compound	space group	functional	crystallographic density Dx [g cm⁻³]	formation energy ΔEcp relative to the most competing phases [meV atom⁻¹]	crystal binding energy relative to isolated atoms [eV per atom]
Be2As2O7	P-31m	r²SCAN+rVV10	3.81	206	4.81